formula	symmetry	case	theory	nearest-neighbour As–N distance, charge state +2 [Å]	displacement of As from the lattice site in charge state +2 [Å]	nearest-neighbour As–N distance, charge state 0 [Å]	displacement of As from the lattice site in charge state 0 [Å]	nearest-neighbour As–N distance, charge state -2 [Å]	displacement of As from the lattice site in charge state -2 [Å]
ScAl7N8	No. 8	As replacing Al (AsAl), chemically ordered alloy, 2a site, 4 N neighbors, mean bond length 1.91 Å	HSE06 hybrid DFT	1.79	0.01	1.88	0.07	2.00	0.49